{"formula": "polar orthorhombic (Pca21) Hf₀.₅Zr₀.₅O₂ with Sn on 6.25% of the cation sites", "case": "(001) thin film, in-plane biaxial strain +2%, one Hf₁₅Zr₁₅Sn₂O₆₄ quasirandom supercell, homogeneous ferroelectric switching along the Pbcm path in which O²⁻ penetrates the cation planes", "xc": "HSE06 on r2SCAN+rVV10 geometries", "remark": "not checked against measurements", "polarisation switching barrier [meV per formula unit]": 202.8}
{"formula": "Pca2₁ HfO₂ with 6.25% Sr on cation sites, compensated by vacancies on 3.12% of O sites", "case": "(001) film, biaxial strain ε = 0%, one Hf₃₀Sr₂O₆₂ quasirandom cell, lowest-lying unconstrained +P to −P path found, 32 f.u.", "xc": "LDA", "remark": "not checked against measurements", "polarisation switching barrier [meV per formula unit]": 29.0}
{"formula": "(Mg, Zr)-codoped w-GaN with Mg on 16.7% and Zr on 16.7% of cation sites", "case": "(0001) film with ε_xx = ε_yy = -2% in the film plane, one Ga₃₂Mg₈Zr₈N₄₈ SQS supercell, all dipoles reversed together via the layered hexagonal structure", "xc": "PBEsol", "remark": "not checked against measurements", "polarisation switching barrier [meV per formula unit]": 423.9, "total energy change on polarization reversal with the dopant configuration frozen [meV per formula unit]": -1.1, "switched charge density along c divided by two (P_s) [μC cm⁻²]": 128.8}
{"formula": "wurtzite-structure GaN with 33.3% of its cation sites occupied by Gd", "case": "(0001) film with ε_xx = ε_yy = -1% in the film plane, one Ga₃₂Gd₁₆N₄₈ SQS supercell, all dipoles reversed together via the layered hexagonal structure", "xc": "PBEsol", "remark": "not checked against measurements", "polarisation switching barrier [meV per formula unit]": 365.8, "total energy change on polarization reversal with the dopant configuration frozen [meV per formula unit]": 1.7}
{"formula": "Pca2₁ HfO₂ with 6.25% Ba on cation sites, compensated by vacancies on 3.12% of O sites", "case": "(001) film, biaxial strain ε = -2%, one Hf₃₀Ba₂O₆₂ quasirandom cell, lowest-lying unconstrained +P to −P path found, 32 f.u.", "xc": "r2SCAN", "remark": "not checked against measurements; the path passes a structure below both polar states", "polarisation switching barrier [meV per formula unit]": 14.2}
{"formula": "wurtzite-structure ZnO with 25% of its cation sites occupied by Cd", "case": "(0001) film with ε_xx = ε_yy = -3% in the film plane, one Zn₃₆Cd₁₂O₄₈ SQS supercell, all dipoles reversed together via the layered hexagonal structure", "xc": "r2SCAN", "remark": "not checked against measurements", "polarisation switching barrier [meV per formula unit]": 336.2, "total energy change on polarization reversal with the dopant configuration frozen [meV per formula unit]": 1.0, "switched charge density along c divided by two (P_s) [μC cm⁻²]": 92.2}
{"formula": "HfO₂:(Al,Nb) in the polar Pca2₁ phase, on 6.25% and 6.25% of cation sites respectively", "case": "(001) epitaxial film, biaxial strain of -2%, alloy modelled by one Hf₂₈Al₂Nb₂O₆₄ SQS, spatially uniform switching via a tetragonal structure", "xc": "r2SCAN", "remark": "not checked against measurements; the tetragonal structure is distorted", "polarisation switching barrier [meV per formula unit]": 73.0, "total energy change on polarization reversal with the dopant configuration frozen [meV per formula unit]": 3.2, "switched charge density along c divided by two (P_s) [μC cm⁻²]": 55.2}
{"formula": "Pca2₁ Hf₀.₅Zr₀.₅O₂ with 3.12% Be on cation sites, compensated by vacancies on 1.56% of O sites", "case": "(111) epitaxial film, biaxial strain of -2%, alloy modelled by one Zr₁₆Hf₁₅BeO₆₃ SQS, spatially uniform switching via a tetragonal structure", "xc": "PBEsol", "remark": "not checked against measurements; the tetragonal structure is distorted", "polarisation switching barrier [meV per formula unit]": 34.1, "total energy change on polarization reversal with the dopant configuration frozen [meV per formula unit]": 17.2, "switched charge density along c divided by two (P_s) [μC cm⁻²]": 46.3}
{"formula": "wurtzite Al₀.₆₇Sc₀.₃₃N with substitutional Zn (2.08% of cations) and substitutional O (2.08% of anions)", "case": "zero stress, single Al₃₁Sc₁₆ZnN₄₇O SQS, lowest-energy unconstrained switching path found, 48 f.u. reversed", "xc": "r2SCAN", "remark": "not checked against measurements", "polarisation switching barrier [meV per formula unit]": 59.2}
{"formula": "Pca2₁ HfO₂ with 6.25% La on cation sites, compensated by vacancies on 1.56% of O sites", "case": "(001) thin film, in-plane biaxial strain -2%, one Hf₃₀La₂O₆₃ quasirandom supercell, homogeneous ferroelectric switching along the Pbcm path in which O²⁻ penetrates the cation planes", "xc": "PBEsol", "remark": "not checked against measurements", "polarisation switching barrier [meV per formula unit]": 144.8, "total energy change on polarization reversal with the dopant configuration frozen [meV per formula unit]": 4.6, "switched charge density along c divided by two (P_s) [μC cm⁻²]": 65.7}
{"formula": "Pca2₁ ZrO₂ with 6.25% In on cation sites, compensated by vacancies on 1.56% of O sites", "case": "(001) epitaxial film, biaxial strain of 0%, alloy modelled by one Zr₃₀In₂O₆₃ SQS, spatially uniform switching via a tetragonal structure", "xc": "PBEsol", "remark": "not checked against measurements", "polarisation switching barrier [meV per formula unit]": 32.0, "total energy change on polarization reversal with the dopant configuration frozen [meV per formula unit]": 1.2, "switched charge density along c divided by two (P_s) [μC cm⁻²]": 50.2}
{"formula": "polar orthorhombic (Pca21) ZrO₂ with Ce on 6.25% of the cation sites", "case": "(001) film, biaxial strain ε = +2%, one Zr₃₀Ce₂O₆₄ quasirandom cell, lowest-lying unconstrained +P to −P path found, 32 f.u.", "xc": "PBEsol", "remark": "not checked against measurements; the path passes a structure below both polar states", "polarisation switching barrier [meV per formula unit]": 14.4}
{"formula": "polar orthorhombic (Pca21) HfO₂ with Ce on 12.5% of the cation sites", "case": "(001) film, biaxial strain ε = +2%, one Hf₂₈Ce₄O₆₄ quasirandom cell, lowest-lying unconstrained +P to −P path found, 32 f.u.", "xc": "HSE06 on r2SCAN+rVV10 geometries", "remark": "not checked against measurements; the path passes a structure below both polar states", "polarisation switching barrier [meV per formula unit]": 8.6}
{"formula": "wurtzite-structure BeO with 8.33% of its cation sites occupied by Mg", "case": "fully relaxed, one Be₄₄Mg₄O₄₈ SQS, uniform switching through the layered hexagonal (P6_3/mmc) structure", "xc": "PBEsol", "remark": "not checked against measurements", "polarisation switching barrier [meV per formula unit]": 270.5, "total energy change on polarization reversal with the dopant configuration frozen [meV per formula unit]": 0.3}
{"formula": "wurtzite-structure GaN with 8.33% of its cation sites occupied by In", "case": "(0001) film with ε_xx = ε_yy = +1% in the film plane, one Ga₄₄In₄N₄₈ SQS supercell, all dipoles reversed together via the layered hexagonal structure", "xc": "r2SCAN+rVV10", "remark": "not checked against measurements", "polarisation switching barrier [meV per formula unit]": 518.3, "total energy change on polarization reversal with the dopant configuration frozen [meV per formula unit]": 0.0, "switched charge density along c divided by two (P_s) [μC cm⁻²]": 127.5}
{"formula": "ZrO₂:(Ca,Mo) in the polar Pca2₁ phase, on 6.25% and 6.25% of cation sites respectively", "case": "0 GPa, one Zr₂₈Ca₂Mo₂O₆₄ quasirandom supercell, spatially uniform +P to −P switching, cross-plane oxygen motion through Pbcm", "xc": "PBEsol", "remark": "not checked against measurements", "polarisation switching barrier [meV per formula unit]": 117.7, "total energy change on polarization reversal with the dopant configuration frozen [meV per formula unit]": 1.8, "switched charge density along c divided by two (P_s) [μC cm⁻²]": 67.4}
{"formula": "polar orthorhombic (Pca21) HfO2 with Ca on 6.25% of the cation sites and compensating vacancies on 3.12% of the O sites", "case": "(001) film at -2% biaxial strain, one quasi-random Hf30Ca2O62 cell, uniform polarization reversal through the tetragonal structure", "xc": "LDA", "remark": "not checked against measurements", "polarisation switching barrier [meV per formula unit]": 50.4, "total energy change on polarization reversal with the dopant configuration frozen [meV per formula unit]": 45.9, "switched charge density along c divided by two (P_s) [μC cm⁻²]": 48.5}
{"formula": "HfO₂:(La,P) in the polar Pca2₁ phase, on 3.12% and 3.12% of cation sites respectively", "case": "zero external stress, single Hf₃₀LaPO₆₄ SQS cell, concerted ferroelectric switching via tetragonal geometry", "xc": "r2SCAN+rVV10", "remark": "not checked against measurements; the tetragonal structure is distorted", "polarisation switching barrier [meV per formula unit]": 37.9, "total energy change on polarization reversal with the dopant configuration frozen [meV per formula unit]": -12.4, "switched charge density along c divided by two (P_s) [μC cm⁻²]": 46.5}
{"formula": "Pca2_1 HfO₂ with 12.5 cat.% Y clustered on adjacent cation sites and compensating V_O on 3.12% of O sites", "case": "stress-free Hf₂₈Y₄O₆₂ supercell, uniform polarization switching through the Pbcm phase, oxygen passing through the cation planes", "xc": "r2SCAN", "remark": "not checked against measurements", "polarisation switching barrier [meV per formula unit]": 188.7, "total energy change on polarization reversal with the dopant configuration frozen [meV per formula unit]": 13.0, "switched charge density along c divided by two (P_s) [μC cm⁻²]": 71.4}
{"formula": "(Mg, Hf)-codoped w-AlN with Mg on 16.7% and Hf on 16.7% of cation sites", "case": "(0001) film with ε_xx = ε_yy = +2% in the film plane, one Al₃₂Mg₈Hf₈N₄₈ SQS supercell, all dipoles reversed together via the layered hexagonal structure", "xc": "r2SCAN", "remark": "not checked against measurements", "polarisation switching barrier [meV per formula unit]": 144.9, "total energy change on polarization reversal with the dopant configuration frozen [meV per formula unit]": -5.7, "switched charge density along c divided by two (P_s) [μC cm⁻²]": 103.8}
{"formula": "HfO₂:(Y,W) in the polar Pca2₁ phase, on 6.25% and 3.12% of cation sites respectively", "case": "zero external stress, single Hf₂₉Y₂WO₆₄ SQS cell, concerted ferroelectric switching via tetragonal geometry", "xc": "LDA", "remark": "not checked against measurements", "polarisation switching barrier [meV per formula unit]": 60.3, "total energy change on polarization reversal with the dopant configuration frozen [meV per formula unit]": -5.9, "switched charge density along c divided by two (P_s) [μC cm⁻²]": 55.9}
{"formula": "wurtzite Al₀.₆₇Sc₀.₃₃N with substitutional Zn (4.17% of cations) and substitutional O (4.17% of anions)", "case": "fully relaxed, one Al₃₀Sc₁₆Zn₂N₄₆O₂ SQS, uniform switching through the layered hexagonal (P6_3/mmc) structure", "xc": "r2SCAN", "remark": "not checked against measurements", "polarisation switching barrier [meV per formula unit]": 96.6, "total energy change on polarization reversal with the dopant configuration frozen [meV per formula unit]": 6.7}
{"formula": "ZrO₂:(La,Nb) in the polar Pca2₁ phase, on 6.25% and 6.25% of cation sites respectively", "case": "(001) epitaxial film, biaxial strain of +2%, alloy modelled by one Zr₂₈La₂Nb₂O₆₄ SQS, spatially uniform switching via a tetragonal structure", "xc": "HSE06 on r2SCAN+rVV10 geometries", "remark": "not checked against measurements; the path passes a structure below both polar states; the tetragonal structure is no minimum here, so the path may pass by others", "polarisation switching barrier [meV per formula unit]": 12.9}
{"formula": "(Zn, Ti)-codoped w-AlN with Zn on 16.7% and Ti on 16.7% of cation sites", "case": "(0001) film, biaxial strain ε = +1%, one Al₃₂Zn₈Ti₈N₄₈ quasirandom cell, lowest-lying unconstrained +P to −P path found, 48 f.u.", "xc": "LDA", "remark": "not checked against measurements", "polarisation switching barrier [meV per formula unit]": 73.7}
{"formula": "ZrO₂:(Y,V) in the polar Pca2₁ phase, on 9.38% and 9.38% of cation sites respectively", "case": "zero external stress, single Zr₂₆Y₃V₃O₆₄ SQS cell, concerted ferroelectric switching via tetragonal geometry", "xc": "r2SCAN+rVV10", "remark": "not checked against measurements; the polar phase is strongly distorted", "polarisation switching barrier [meV per formula unit]": 19.6, "total energy change on polarization reversal with the dopant configuration frozen [meV per formula unit]": 10.2, "switched charge density along c divided by two (P_s) [μC cm⁻²]": 37.0}
{"formula": "(Mg, Ge)-codoped w-GaN with Mg on 25% and Ge on 25% of cation sites", "case": "zero stress, single Ga₂₄Mg₁₂Ge₁₂N₄₈ SQS, lowest-energy unconstrained switching path found, 48 f.u. reversed", "xc": "PBEsol", "remark": "not checked against measurements", "polarisation switching barrier [meV per formula unit]": 99.6}
{"formula": "(Mg, Si)-codoped w-AlN with Mg on 8.33% and Si on 8.33% of cation sites", "case": "(0001) film with ε_xx = ε_yy = +3% in the film plane, one Al₄₀Mg₄Si₄N₄₈ SQS supercell, all dipoles reversed together via the layered hexagonal structure", "xc": "r2SCAN+rVV10", "remark": "not checked against measurements", "polarisation switching barrier [meV per formula unit]": 209.2, "total energy change on polarization reversal with the dopant configuration frozen [meV per formula unit]": 2.3, "switched charge density along c divided by two (P_s) [μC cm⁻²]": 121.1}
{"formula": "(In, Gd)-codoped w-AlN with In on 12.5% and Gd on 12.5% of cation sites", "case": "zero stress, single Al₃₆In₆Gd₆N₄₈ SQS, lowest-energy unconstrained switching path found, 48 f.u. reversed", "xc": "HSE06 on r2SCAN+rVV10 geometries", "remark": "not checked against measurements", "polarisation switching barrier [meV per formula unit]": 67.0}
{"formula": "Pca2₁ ZrO₂ with 6.25% Lu on cation sites, compensated by vacancies on 1.56% of O sites", "case": "(111) epitaxial film, biaxial strain of -2%, alloy modelled by one Zr₃₀Lu₂O₆₃ SQS, spatially uniform switching where the spacer layers turn polar and the polar layers turn into spacers", "xc": "HSE06 on r2SCAN+rVV10 geometries", "remark": "not checked against measurements", "polarisation switching barrier [meV per formula unit]": 30.8}
{"formula": "(Mg, Si)-codoped w-AlN with Mg on 16.7% and Si on 16.7% of cation sites", "case": "(0001) film, biaxial strain ε = -2%, one Al₃₂Mg₈Si₈N₄₈ quasirandom cell, lowest-lying unconstrained +P to −P path found, 48 f.u.", "xc": "PBEsol", "remark": "not checked against measurements", "polarisation switching barrier [meV per formula unit]": 87.5}
{"formula": "(Zn, Hf)-codoped w-GaN with Zn on 8.33% and Hf on 8.33% of cation sites", "case": "(0001) film, biaxial strain ε = +2%, one Ga₄₀Zn₄Hf₄N₄₈ quasirandom cell, lowest-lying unconstrained +P to −P path found, 48 f.u.", "xc": "PBEsol", "remark": "not checked against measurements; a harder search found a lower structure", "polarisation switching barrier [meV per formula unit]": 93.3}
{"formula": "wurtzite AlN with Zn on 8.33% of the cation sites and Hf on 8.33% of the cation sites", "case": "(0001) film at +3% biaxial strain, one quasi-random Al40Zn4Hf4N48 cell, lowest unconstrained path found for polarization reversal in 48 formula units", "xc": "HSE06 on r2SCAN+rVV10 geometries", "remark": "not checked against measurements", "polarisation switching barrier [meV per formula unit]": 68.1}